| Formula | Space group | System | Functional | Result |
|---|---|---|---|---|
| TiGeS2Se2 | - | two-dimensional crystal | MS2 | work function 6.08 eV |
| Li2HOCl | Pnma | -1.2% biaxial strain in the (001) plane | PBEsol | lattice parameter along the a axis 9.533 angstrom; cell parameter along the b axis 5.345 angstrom; lattice parameter c 5.617 angstrom; calculated density 1.540 g/cc; average distance from each atom to its closest neighbor 1.609 angstrom; minimum first-shell distance around Li 1.914 angstrom |